Formula, Case, Theory, Remark, Initial-state O 1s binding-energy shift (relative to its element's mean in the defect-free film) [eV], Initial-state O 1s binding-energy shift (relative to the same atom without the defect) [eV]
amorphous InGaZnO4, "O atom (bonded to 2 In and 1 Ga; 3.87 Å from the defect) at an O vacancy (charge 0; the missing O was bonded to 2 In and 1 Ga; nearest metals In at 1.9 Å, In at 1.9 Å, Ga at 3.0 Å, In at 3.1 Å and Ga at 3.5 Å)", r2SCAN meta-GGA, not checked against measurements; a learned potential made the glass; with the core hole its sign may differ, -0.05, 0.15